formula, symmetry, theory, remark, net magnetic moment μ [Bohr magnetons per atom]
Mg4In5Al, "P4/m, no. 83", r²SCAN, -, 0.00
YZr2Ru3, "P-3m1, no. 164", r²SCAN, -, 0.00
LaNiI, "P-3m1, no. 164", r2SCAN+rVV10, -, 0.00
rocksalt cerium monoxide, -, r²SCAN, the magnetic order is undecided, 0.00
Ti2Si2O7, "C2/m, no. 12", HSE06, -, 0.00
Sr5HgSi2, "I4/mcm, no. 140", r²SCAN, -, 0.00
KNa2GdBr6, R3, r2SCAN+rVV10, the magnetic order is undecided, 0.70
L12 ScPt3, -, r²SCAN, -, 0.00